First-principles data

Crystal & Space group & System & Method & Remark & Change in rigid work of separation per Rh atom relative to the pure crystal [eV] & Rigid-block cohesive strength estimated at the separation of maximum traction in r2SCAN [GPa] & Relative change in maximum cleavage stress with respect to the pristine crystal, estimated at the separation where the r²SCAN traction peaks [%] \\
\hline
Cu & Fm-3m & cleavage through a sheet of Rh on Cu sites in the (111) plane, 4.52 Rh per nm² or 1 per 4 primitive cells of the plane, neutral cell, cut between atomic planes 2.06 Å apart & RPBE on rescaled r2SCAN geometries & not checked against measurements & 0.23 & 19.2 & 10.7 \\